According to rev-vdW-DF2, orthorhombic GeS [No. 62] has an effective mass of electrons of 0.26 mₑ.
At the PBE level, the (11-20) facet of ferroelectric LiNbO3 (5.1 Å thin film) shows a theoretical bandgap energy of 3.6 eV. Experimentally, bulk LiNbO3 (trigonal, R3c) has a band gap of 4.2 eV (single crystal).
At the PBE+D3(BJ) level, a neutral Al vacancy (V_Al) (next to 1 As, 1 P and 2 Sb) in Al3PAsSb [No. 8] (54 atoms per supercell) (remark: doubtful) shows a net spin magnetization integrated over the cell of 0.000 μB and a largest local magnetic moment (spin contribution) of 0.000 μB.
At the PET-OMat-S+D3(BJ) (machine-learned potential) level, SnSi2Ge3N8 [No. 6] shows a heat of formation of -0.4 eV per atom.
According to PBE, the (1 1 0) facet of sphalerite ZnTe (19.7 Å thin film) has a surface formation energy of 0.3 J m⁻². In the lab, it shows a surface energy of 0.56 J/m² ((110) face, fracture energy, fracture experiments).
According to PBEsol, the (0 1 0) facet of SiSn [No. 38] (d_slab = 12.7 Å, hydrogen termination) has a valence band maximum below the vacuum level of 4.5 eV.
At the r2SCAN level, a neutral Ti vacancy (site 1 of 4) in Ti2NbAlC2 [P3m1] (48-atom cell, from the pure elements) (remark: doubtful: it includes the strain energy of another functional's geometry) shows an energy of formation of 5.3 eV.
According to PET-OMat-S (machine-learned potential), the (1 1 0) facet of Fe2CoPd [No. 123] (7.6 Å thin film) has a surface formation energy of 2.0 J m⁻².
According to PBE0@PBE, sinoite (Si2N2O) has a theoretical bandgap energy of 7.1 eV.
At the PBE level, a neutral O vacancy (site 2 of 2) in SiO2 [P6322] (36-atom cell) shows a mean outward NN displacement Δr around the defect of -0.357 angstrom and a greatest distance moved by any host atom of 0.357 angstrom.
According to PBE, the (0 1 0) facet of PtSi2C2Sn [No. 44] (8.1 Å thin film) has an electronic DOS in a window of about ±0.2 eV centered on the Fermi energy of 0.203 states/eV per atom.
At the HSE06 level, rock-salt ZnO [Fm-3m] shows a theoretical minimum direct band gap of 3.957 eV. When ZnO (P63mc) is measured, the band gap is 3.44 eV.
At the RPBE level, HfTa3WC5 [No. 44] shows an electronic DOS in a window of about ±0.4 eV centered on the Fermi energy of 0.324 states/eV per atom.
At the MACE-MPA-0 (machine-learned potential) level, GeSc2Te3S [No. 44] shows a heat of formation of -0.9 eV per atom.
At the LDA level, Ga substituting for Si in Si4GeC3 [P-43m] (12.5% Ga) shows an electronic DOS in a window of about ±0.4 eV centered on the Fermi energy of 0.200 states/eV per atom.
According to PBEsol, the (0001) facet of D019 Mg3Sn (13.0 Å thin film) has a surface formation energy of 0.6 J m⁻².